| formula | space group | system | theory | remark | result | observed |
|---|---|---|---|---|---|---|
| hexagonal VSe | P6_3/mmc | - | PBEsol | - | electronic DOS in a window of about ±0.2 eV centered on the Fermi energy 0.978 states/eV per atom; ⟨v_F⟩ 2.242 10⁵ m/s; spin polarisation in the vicinity of the Fermi level 44.91 %; maximum spin magnetic moment on a single atom 1.723 μ_B | - |
| monoclinic MoFeSi2(001) slab | P2_1 | 4.7 Å film | PBE | doubtful: it includes the strain energy of another functional's geometry | γ_surf 2.33 J/m2 | - |
| rhombohedral In2ScGaO6 | R3 | - | optB88-vdW | - | cell volume per atom 12.1 Å³/atom | - |
| monoclinic Bi2Sb2Se3Te3 | Cm | - | LDA | doubtful: it relaxed to a cell whose proportions differ from the given one's by over 8% | heat of formation -0.23 eV atom⁻¹ | - |
| monoclinic HfZrO4(010) slab | P2_1/m | 3.4 Å film | MS2 | - | EA 2.77 eV | - |
| tetragonal PtO | - | Cu_{Pt}, 1 in 16 | r2SCAN | - | lattice parameter a 3.107 Å; unit cell dimension c 5.320 Å; mean distance between the dopant and its 4 nearest neighbours 2.034 Å; atomic volume change ΔΩ/Ω_0 -0.939 % | - |
| triclinic Ga5InAs6 | P1 | neutral V_{Ga} (site 4 of 5), 24-atom cell | r2SCAN | - | average outward displacement of the defect's nearest neighbors -0.160 Å; maximum displacement of a host atom from its unrelaxed position 0.235 Å | - |
| scheelite-type HfGeO4(001) slab | - | 10.6 Å film | PBE0@PBE | - | EA 3.08 eV | - |
| orthorhombic PdCo2(100) slab | Immm | 3.9 Å film | vdW-DF | - | calculated band gap 0.00 eV | - |
| tetragonal Cd2Zr(110) slab | I4/mmm | 4.4 Å film | PET-OMat-S (machine-learned potential) | - | γ_surf 1.00 J/m2 | - |
| monoclinic Pb8TeSSe6 | P2/m | - | r2SCAN | - | avg. distance from S to its 6 NNs 3.054 Å; avg. distance from Te to its 6 NNs 3.188 Å | - |
| vacancy-ordered double perovskite PbCs2Cl6(111) slab | - | 12.5 Å film | RPBE+D3(BJ) | - | ionization energy 6.92 eV | - |
| rock-salt ScAs | - | - | PBE | - | electronic DOS in a window of about ±0.4 eV centered on the Fermi energy 0.145 states/eV per atom | - |
| trigonal CrMo2WN4 | P-3m1 | In_{Cr}, 1 in 4 | LDA | - | substitution energy E_sub 4.12 eV | - |
| monoclinic Cd2MgSeTe2(010) slab | Cm | 6.7 Å film | PBE | - | ionization energy 5.55 eV | - |
| rhombohedral CrTiC2 | R-3m | P_{C}, 1 in 14 | SevenNet-l3i5 (machine-learned potential) | - | substitution energy E_sub -0.91 eV | - |
| Cr2I5Br | - | 2D form | PBEsol | doubtful | EA 4.35 eV | - |
| O1-NiO2 | P-3m1 | sheet, 2 layers | HSE03 | - | calculated min. direct gap 2.704 eV | - |
| orthorhombic NbTa2Si6(001) slab | C222 | 13.2 Å film | r2SCAN | doubtful: it includes the strain energy of another functional's geometry | γ_surf 2.56 J/m2 | - |
| monoclinic BiSbBr6 | C2 | 2D form, 1 layer | vdW-DF-cx | - | EA 4.29 eV | - |
| BaSrTi2O6 | Fm-3m | - | PBEsol | - | ⟨ε_∞⟩ 6.561; long-wavelength index of refraction (isotropic average) 2.561; optical anisotropy Δn (n_e − n_o) 0.000 | Ba0.5Sr0.5TiO3 (alloy, Pm-3m): electronic permittivity 5.72 (298 K, square of refractive index, film deposited at 40% OMR, refractive index squared), refractive index 2.45 (film, at 470 nm, 298 K) |
| Zr3Cl2F4 | - | 2D form | PBE | - | EA 3.15 eV | - |
| tetragonal NiCoV2Si2 | P-4m2 | - | PBE | - | lattice parameter a 3.851 Å; unit cell dimension c 5.451 Å; theoretical density 5.663 g/cm^3; average nearest-neighbor distance ⟨d_NN⟩ 2.341 Å; avg. distance from Si to its 4 NNs 2.359 Å | - |
| tetragonal IrLaSi3(100) slab | I4mm | 8.5 Å film | rVV10 | - | work function 4.20 eV | - |